r²SCAN predicts that an O atom (bonded to 2 Ga and 2 Zn; to 2 Ga and 1 Zn without the defect; 3.66 Å from the defect) at an O vacancy (charge +2; the missing O was bonded to 1 Ga and 2 Zn; nearest metals Zn at 1.9 Å, Ga at 2.1 Å, Zn at 2.6 Å, Zn at 2.8 Å and Zn at 3.3 Å) in a-InGaZnO4 (remark: not checked against measurements; a learned potential made the glass; without the cell's charged background, about 0.2 eV higher per unit of positive charge; with the core hole its sign may differ) has an initial-state O 1s binding-energy shift (relative to its element's mean in the defect-free film) of 0.71 eV and an initial-state O 1s binding-energy shift (relative to the same atom without the defect) of 0.50 eV.
r²SCAN predicts that an O atom (bonded to 4 Ga; 3.91 Å from the defect) at interstitial H (charge -1; as H on metal; nearest metals In at 1.9 Å, In at 2.0 Å, Zn at 2.8 Å, In at 2.9 Å and Ga at 3.2 Å) in amorphous In-Ga-Zn oxide (In:Ga:Zn = 1:4:1) (remark: not checked against measurements; a learned potential made the glass; usually not the lowest form at this charge; without the cell's charged background, about 0.2 eV higher per unit of positive charge; with the core hole its sign may differ) has an initial-state O 1s binding-energy shift (relative to its element's mean in the defect-free film) of 0.11 eV and an initial-state O 1s binding-energy shift (relative to the same atom without the defect) of 0.00 eV.
r²SCAN gives an O atom (bonded to 2 In, 1 Ga and 1 Zn; 3.33 Å from the defect) at interstitial H (charge +1; as a hydroxyl; nearest metals In at 2.5 Å, Zn at 2.5 Å, Zn at 2.5 Å, Ga at 2.7 Å and Ga at 3.0 Å) in amorphous 3:1:2 indium-gallium-zinc oxide (remark: not checked against measurements; a learned potential made the glass; without the cell's charged background, about 0.2 eV higher per unit of positive charge; with the core hole its sign may differ) an initial-state O 1s binding-energy shift (relative to its element's mean in the defect-free film) of 0.21 eV and an initial-state O 1s binding-energy shift (relative to the same atom without the defect) of -0.03 eV.
r²SCAN gives an O atom (neighbours In at 2.07 Å (which has 6 O), In at 2.09 Å (5 O), In at 2.11 Å (5 O); 2.71 Å from the defect) at interstitial H (charge -1; as H on metal; nearest metals In at 2.0 Å, In at 2.0 Å, In at 2.6 Å, In at 2.8 Å and In at 3.4 Å) in amorphous In2O3 (remark: not checked against measurements; a learned potential made the glass; usually not the lowest form at this charge; without the cell's charged background, about 0.2 eV higher per unit of positive charge; with the core hole its sign may differ) an initial-state O 1s binding-energy shift (relative to its element's mean in the defect-free film) of -0.81 eV and an initial-state O 1s binding-energy shift (relative to the same atom without the defect) of -0.26 eV.
r²SCAN predicts that an O atom (bonded to 4 Zn; 3.29 Å from the defect) at an O vacancy (charge 0; the missing O was bonded to 1 In, 1 Ga and 2 Zn; nearest metals Ga at 1.7 Å, Zn at 1.7 Å, Zn at 1.9 Å, In at 2.8 Å and Ga at 3.5 Å) in amorphous 1:3:6 indium-gallium-zinc oxide (remark: not checked against measurements; a learned potential made the glass; with the core hole its sign may differ) has an initial-state O 1s binding-energy shift (relative to its element's mean in the defect-free film) of -0.01 eV and an initial-state O 1s binding-energy shift (relative to the same atom without the defect) of 0.02 eV.
r²SCAN gives an O atom (bonded to 1 Ga and 3 Zn; 3.06 Å from the defect) at interstitial H (charge -1; as H on metal; nearest metals Ga at 1.6 Å, Ga at 2.4 Å, Zn at 2.4 Å, Zn at 2.9 Å and In at 3.2 Å) in amorphous 5:1:6 indium-gallium-zinc oxide (remark: not checked against measurements; a learned potential made the glass; usually not the lowest form at this charge; without the cell's charged background, about 0.2 eV higher per unit of positive charge; with the core hole its sign may differ) an initial-state O 1s binding-energy shift (relative to its element's mean in the defect-free film) of 1.00 eV and an initial-state O 1s binding-energy shift (relative to the same atom without the defect) of -0.07 eV.
r²SCAN gives an O vacancy holding one H (charge +1) in a-InGaO (In:Ga = 3:1) (remark: not checked against measurements; a learned potential made the glass; without the cell's charged background, about 0.2 eV higher per unit of positive charge; with the core hole its sign may differ; some sites include a lasting rearrangement of the glass) an initial-state O 1s binding-energy shift (averaged over the O within 4 Å of the defect, relative to the same atoms without it, mean over 12 sites) of 0.09 eV, an initial-state O 1s binding-energy shift (averaged over the O within 4 Å of the defect, relative to the same atoms without it, lowest of 12 sites) of -0.03 eV and an initial-state O 1s binding-energy shift (averaged over the O within 4 Å of the defect, relative to the same atoms without it, highest of 12 sites) of 0.21 eV.
r²SCAN gives an O atom (bonded to 3 In; to 4 In and 1 Ga without the defect; 3.12 Å from the defect) at interstitial H (charge +1; as a hydroxyl; nearest metals Ga at 2.4 Å, In at 2.7 Å, Ga at 3.0 Å, Ga at 3.0 Å and In at 3.1 Å) in a-InGaO (In:Ga = 1:1) (remark: not checked against measurements; a learned potential made the glass; without the cell's charged background, about 0.2 eV higher per unit of positive charge; with the core hole its sign may differ) an initial-state O 1s binding-energy shift (relative to its element's mean in the defect-free film) of -0.42 eV and an initial-state O 1s binding-energy shift (relative to the same atom without the defect) of -0.10 eV.
r²SCAN predicts that an O atom (bonded to 1 Ga and 2 Zn; 3.02 Å from the defect) at an O vacancy holding one H (charge +1; as H on metal; the missing O was bonded to 1 Ga and 2 Zn; nearest metals Ga at 1.9 Å, Zn at 2.0 Å, Zn at 2.3 Å, In at 3.0 Å and Ga at 3.4 Å) in amorphous In-Ga-Zn oxide (In:Ga:Zn = 5:1:3) (remark: not checked against measurements; a learned potential made the glass; without the cell's charged background, about 0.2 eV higher per unit of positive charge; with the core hole its sign may differ) has an initial-state O 1s binding-energy shift (relative to its element's mean in the defect-free film) of 0.19 eV and an initial-state O 1s binding-energy shift (relative to the same atom without the defect) of 0.20 eV.
r²SCAN predicts that an O atom (bonded to 2 In and 1 Zn; 3.01 Å from the defect) at an O vacancy (charge 0; the missing O was bonded to 2 In and 1 Zn; nearest metals In at 1.7 Å, Zn at 2.0 Å, In at 2.2 Å, In at 3.1 Å and Zn at 3.8 Å) in a-InZnO (In:Zn = 1:1) (remark: not checked against measurements; a learned potential made the glass; with the core hole its sign may differ) has an initial-state O 1s binding-energy shift (relative to its element's mean in the defect-free film) of -0.11 eV and an initial-state O 1s binding-energy shift (relative to the same atom without the defect) of 0.07 eV.
r²SCAN gives an O atom (bonded to 1 In and 3 Zn; 3.57 Å from the defect) at an O vacancy (charge 0; the missing O was bonded to 1 In, 1 Ga and 2 Zn; nearest metals Ga at 1.7 Å, Zn at 1.7 Å, In at 1.8 Å, Zn at 2.3 Å and In at 3.4 Å) in amorphous In-Ga-Zn oxide (In:Ga:Zn = 1:1:2) (remark: not checked against measurements; a learned potential made the glass; with the core hole its sign may differ) an initial-state O 1s binding-energy shift (relative to its element's mean in the defect-free film) of -0.12 eV and an initial-state O 1s binding-energy shift (relative to the same atom without the defect) of 0.07 eV.
r²SCAN gives an O atom (bonded to 2 In and 1 Ga; 3.58 Å from the defect) at an O vacancy holding one H (charge -1; as H on metal; the missing O was bonded to 1 In and 2 Ga; nearest metals In at 1.6 Å, Ga at 1.7 Å, Ga at 2.0 Å, Zn at 3.4 Å and In at 3.8 Å) in amorphous 1:2:1 indium-gallium-zinc oxide (remark: not checked against measurements; a learned potential made the glass; metals trap two of the electrons, and in HSE06 such forms are almost never as stable as charge +1; without the cell's charged background, about 0.2 eV higher per unit of positive charge; with the core hole its sign may differ) an initial-state O 1s binding-energy shift (relative to its element's mean in the defect-free film) of -0.47 eV and an initial-state O 1s binding-energy shift (relative to the same atom without the defect) of -0.18 eV.
r²SCAN predicts that an O atom (bonded to 1 Ga and 3 Zn; 2.61 Å from the defect) at an O vacancy holding one H (charge +1; as H on metal; the missing O was bonded to 1 Ga and 3 Zn; nearest metals Zn at 1.5 Å, Zn at 2.1 Å, Zn at 2.1 Å, Ga at 2.4 Å and Zn at 3.4 Å) in a-GaZnO (Ga:Zn = 1:5) (remark: not checked against measurements; a learned potential made the glass; without the cell's charged background, about 0.2 eV higher per unit of positive charge; with the core hole its sign may differ) has an initial-state O 1s binding-energy shift (relative to its element's mean in the defect-free film) of 0.53 eV and an initial-state O 1s binding-energy shift (relative to the same atom without the defect) of 0.27 eV.
r²SCAN predicts that an O atom (bonded to 3 In; to 3 In and 1 Zn without the defect; 3.59 Å from the defect) at interstitial H (charge -1; as a hydroxyl; nearest metals Zn at 2.3 Å, Ga at 2.5 Å, In at 2.7 Å, In at 2.7 Å and In at 2.7 Å) in amorphous 3:2:1 indium-gallium-zinc oxide (remark: not checked against measurements; a learned potential made the glass; it may ionize in a larger cell; metals trap two of the electrons, and in HSE06 such forms are almost never as stable as charge +1; includes a lasting rearrangement of the glass; without the cell's charged background, about 0.2 eV higher per unit of positive charge; with the core hole its sign may differ) has an initial-state O 1s binding-energy shift (relative to its element's mean in the defect-free film) of -0.91 eV and an initial-state O 1s binding-energy shift (relative to the same atom without the defect) of -0.75 eV.
r²SCAN predicts that an O atom (bonded to 1 In, 1 Ga and 1 Zn; 2.83 Å from the defect) at an O vacancy (charge +2; the missing O was bonded to 2 In, 1 Ga and 1 Zn; nearest metals In at 2.4 Å, In at 2.5 Å, Zn at 2.6 Å, Ga at 2.8 Å and Zn at 2.9 Å) in amorphous In-Ga-Zn oxide (In:Ga:Zn = 2:1:3) (remark: not checked against measurements; a learned potential made the glass; without the cell's charged background, about 0.2 eV higher per unit of positive charge; with the core hole its sign may differ) has an initial-state O 1s binding-energy shift (relative to its element's mean in the defect-free film) of 0.15 eV and an initial-state O 1s binding-energy shift (relative to the same atom without the defect) of 0.25 eV.
r²SCAN predicts that an O atom (bonded to 3 In and 1 Ga; to 2 In and 1 Ga without the defect; 2.43 Å from the defect) at interstitial H (charge -1; as H on metal; nearest metals In at 1.9 Å, Ga at 2.0 Å, Ga at 2.1 Å, Ga at 2.8 Å and Zn at 3.4 Å) in amorphous 4:2:3 indium-gallium-zinc oxide (remark: not checked against measurements; a learned potential made the glass; usually not the lowest form at this charge; without the cell's charged background, about 0.2 eV higher per unit of positive charge; with the core hole its sign may differ) has an initial-state O 1s binding-energy shift (relative to its element's mean in the defect-free film) of -0.06 eV and an initial-state O 1s binding-energy shift (relative to the same atom without the defect) of -0.27 eV.
r²SCAN gives an O atom (bonded to 3 In and 1 Ga; 3.92 Å from the defect) at interstitial H (charge +1; as a hydroxyl; nearest metals Zn at 2.4 Å, Zn at 2.4 Å, In at 2.7 Å, In at 3.4 Å and Ga at 3.5 Å) in amorphous 2:2:1 indium-gallium-zinc oxide (remark: not checked against measurements; a learned potential made the glass; without the cell's charged background, about 0.2 eV higher per unit of positive charge; with the core hole its sign may differ) an initial-state O 1s binding-energy shift (relative to its element's mean in the defect-free film) of 0.14 eV and an initial-state O 1s binding-energy shift (relative to the same atom without the defect) of 0.13 eV.
r²SCAN predicts that an O atom (bonded to 3 In and 1 Zn; 2.69 Å from the defect) at interstitial H (charge -1; as H on metal; nearest metals Zn at 1.7 Å, Zn at 1.7 Å, In at 2.5 Å, Ga at 3.0 Å and Zn at 3.2 Å) in amorphous 2:1:1 indium-gallium-zinc oxide (remark: not checked against measurements; a learned potential made the glass; usually not the lowest form at this charge; without the cell's charged background, about 0.2 eV higher per unit of positive charge; with the core hole its sign may differ) has an initial-state O 1s binding-energy shift (relative to its element's mean in the defect-free film) of -0.17 eV and an initial-state O 1s binding-energy shift (relative to the same atom without the defect) of -0.19 eV.
r²SCAN predicts that an O atom (neighbours Zn at 1.86 Å (which has 4 O), Zn at 1.91 Å (4 O), Zn at 1.98 Å (4 O); 3.08 Å from the defect) at an O vacancy holding one H (charge +1; as H on metal; the missing O was bonded to 1 In and 3 Zn; nearest metals Zn at 1.9 Å, In at 2.1 Å, Zn at 2.3 Å, Zn at 2.8 Å and Zn at 3.2 Å) in amorphous In-Zn oxide (In:Zn = 1:3) (remark: not checked against measurements; a learned potential made the glass; without the cell's charged background, about 0.2 eV higher per unit of positive charge; with the core hole its sign may differ) has an initial-state O 1s binding-energy shift (relative to its element's mean in the defect-free film) of -0.40 eV and an initial-state O 1s binding-energy shift (relative to the same atom without the defect) of -0.51 eV.
r²SCAN predicts that an O atom (bonded to 3 In and 1 Zn; 2.76 Å from the defect) at an O vacancy holding one H (charge +1; as H on metal; the missing O was bonded to 1 In and 3 Zn; nearest metals Zn at 1.7 Å, Zn at 1.9 Å, In at 2.2 Å, Zn at 2.5 Å and Ga at 3.6 Å) in amorphous 1:1:4 indium-gallium-zinc oxide (remark: not checked against measurements; a learned potential made the glass; without the cell's charged background, about 0.2 eV higher per unit of positive charge; with the core hole its sign may differ) has an initial-state O 1s binding-energy shift (relative to its element's mean in the defect-free film) of 0.35 eV and an initial-state O 1s binding-energy shift (relative to the same atom without the defect) of 0.33 eV.
r²SCAN predicts that an O atom (bonded to 4 In; 3.99 Å from the defect) at interstitial H (charge -1; as H on metal; nearest metals Zn at 1.6 Å, In at 1.9 Å, In at 2.9 Å, Zn at 3.1 Å and In at 3.5 Å) in amorphous In-Zn oxide (In:Zn = 5:1) (remark: not checked against measurements; a learned potential made the glass; usually not the lowest form at this charge; without the cell's charged background, about 0.2 eV higher per unit of positive charge; with the core hole its sign may differ) has an initial-state O 1s binding-energy shift (relative to its element's mean in the defect-free film) of 0.37 eV and an initial-state O 1s binding-energy shift (relative to the same atom without the defect) of 0.04 eV.
r²SCAN gives an O atom (bonded to 3 In and 1 Zn; 3.60 Å from the defect) at an O vacancy (charge 0; the missing O was bonded to 2 In and 1 Ga; nearest metals Ga at 1.8 Å, In at 2.1 Å, In at 2.6 Å, In at 3.1 Å and In at 3.2 Å) in amorphous In-Ga-Zn oxide (In:Ga:Zn = 10:1:1) (remark: not checked against measurements; a learned potential made the glass; it may ionize in a larger cell; with the core hole its sign may differ) an initial-state O 1s binding-energy shift (relative to its element's mean in the defect-free film) of 0.03 eV and an initial-state O 1s binding-energy shift (relative to the same atom without the defect) of 0.00 eV.